Computed values

Task: estimate the r2SCAN shifted to the HSE06 gap result for Na2GeO3 [Cmc21].
Answer: refractive index n (λ → ∞) 1.60, ε∞ 2.55, n at 589 nm 1.62, long-wavelength Δn 0.039, birefringence value (Δn) at λ = 589 nm 0.040 and Abbe's number 43
Experimentally, it has a refractive index of 1.59 (orthorhombic, at 589 nm, single value).

Q: What does r2SCAN+U give for cubic Mn₂Am₂O₇ [Fd3̄m]?
A: The nearest-neighbour Mn–O distance is 1.97 angstrom and the nearest-neighbour Am–O distance is 2.19 angstrom.

Q: What does r2SCAN+U give for orthorhombic SrMg₂VF₈ [Cmmm]?
A: The spin splitting between the valence band edges is 4.59 eV and the spin splitting between the conduction band edges is 0.17 eV.

Task: estimate the r²SCAN result for monoclinic La₃Co₄Ga₂ [C2/m].
Answer: electronic DOS at the Fermi energy 0.62 per eV per atom